Computed values

| formula | space group | theory | remark | bulk modulus [GPa] |
|---|---|---|---|---|
| Au$_{8}$Cr | I4/mmm | GGA-PBEsol | - | 168 |
| InLa$_{2}$Ge | P4/mmm | HSE | - | 57 |
| YGe$_{2}$TaO$_{8}$ | I-4m2 | GGA-PBEsol | - | 199 |
| Ni$_{2}$Ti | Cmcm | GGA-PBEsol | - | 193 |
| Mg$_{2}$LaBa | P4/mmm | MACE-MPA-0 (machine-learned potential) | - | 25 |
| Ga$_{7}$P$_{3}$As$_{4}$ | R3m | GGA-PBEsol | - | 76 |
| ordered Hg$_{0.75}$Zn$_{0.25}$Se$_{0.25}$S$_{0.5}$Te$_{0.25}$ | Cm | Stillinger-Weber (force field) | - | 62 |
| VSTe | P3m1 | HSE06+D3(BJ) | doubtful | 42 |
| KAsTe$_{2}$ | R3m | PET-OMAD-S (machine-learned potential) | - | 30 |
| GaSc$_{6}$N$_{7}$ | R-3 | GGA-PBEsol | - | 212 |
| Ag2Tl2S3Se | C2 | GGA-PBEsol | - | 55 |
| CuRu$_{4}$MoNb$_{2}$ | P4/mmm | GGA-PBEsol | - | 263 |